Calculated properties

Task: estimate the r2SCAN result for Ba3CaIr2O9 (space group P-3m1).
Answer: nearest neighbours (Ir–O) 1.92 Å, nearest neighbours (Ca–O) 2.24 Å and nearest neighbours (Ba–O) 2.88 Å

Task: estimate the r²SCAN+SOC result for hole transport in Cd1 Sn1 Te4 Tl2 (space group I4̄2m) (remark: The undoped crystal's own electrons and holes change the coefficient by 10 μV/K or more up to 10¹⁸ per cm³ at 600 K and up to 10¹⁹ at 900 K, and the second set's often at heavier doping and lower temperature too. Those values, of which some even have their sign reversed, hang on the gap, and on giving electrons and holes the same relaxation time. r2SCAN usually makes a gap too narrow. HSE06 gives these bands a gap of 0.68 eV).
Answer: Seebeck coefficient at 600 K (doping 1e+18 per cm³) 324 μV/K, Seebeck coefficient at 600 K (doping 1e+19 per cm³) 300 μV/K, Seebeck coefficient at 600 K (doping 1e+20 per cm³) 129 μV/K and Seebeck coefficient at 600 K (doping 1e+21 per cm³) 60 μV/K

Task: estimate the r2SCAN result for RhSi3P2 (space group P1) (remark: without LO-TO splitting).
Answer: highest zone-center phonon frequency 529 cm⁻¹

Task: estimate the r2SCAN result for F8 Hg1 K3 Rb3 (space group R3̄m).
Answer: rms displacement along one axis at 298 K (Rb) 0.144 Å, rms displacement along one axis at 298 K (K) 0.139 Å, rms displacement along one axis at 298 K (Hg) 0.120 Å and rms displacement along one axis at 298 K (F) 0.143 Å